Simulation summary

We ran r2SCAN+rVV10 on C2H6GaI3Se in P2_1/c and found that its formation energy is -0.30 eV per atom.
We ran r2SCAN+U on NdNiO3 in Pnma and found that its absorptive part of the interband relative permittivity at 3 eV is 2.9 and its absorptive part of the interband relative permittivity at 5 eV is 1.2.
We ran r2SCAN on SrDyAl3O7 in Cmm2 and found that its shortest Al–O bond length is 1.72 Å, its shortest Dy–O bond length is 2.25 Å and its shortest Sr–O bond length is 2.52 Å.
When Ca2FeAl2Si4BO16 in P-1 is calculated with r2SCAN+U shifted to the HSE06 gap, the theoretical E_onset − E_g is 0.03 eV, the energy at which direct absorption first reaches 10 per micrometre is 5.75 eV, the absorption coefficient at 589 nm from direct transitions is 0.00 per μm and the photovoltaic efficiency limit of a 0.5 μm film from direct optical transitions is 4.3 %.
We ran r2SCAN on Fe3Ni in Immm and found that its L* (CIELAB colour) is 78, its CIE a* is 3, its colour coordinate b* is 2 and its CIE 1976 a,b chroma is 3.
We ran r2SCAN on HoRh6Ge4 in P-6m2 and found that its density of states at the Fermi level is 0.35 per eV per atom.
When Rb3NpF6 in P21/c is calculated with HSE06, the theoretical minimum direct band gap is 2.43 eV.
When TiMn2Pt8 in C2/m is calculated with r2SCAN, the magnitude of C_Q(Mn) is 11.2 MHz and the highest nuclear quadrupole resonance frequency of manganese is 3.06 MHz.